{"formula": "monoclinic Ag1 Cs3 Eu4 Mo8 O32", "sg": "C2, no. 5", "xc": "HSE06", "calculated bandgap [eV]": 2.74}